Ag9Cu (space group Pmmm) was studied in EAM (force field), where its G_H equals 28.29 GPa, its Young's modulus (Voigt–Reuss–Hill average) equals 77.99 GPa, its Poisson's ratio ν_H in the Hill approximation equals 0.378, its isotropic aggregate V_P equals 3.738 km s⁻¹, its shear sound speed (polycrystalline) equals 1.654 km s⁻¹ and its Debye temperature from elastic constants equals 217.8 K.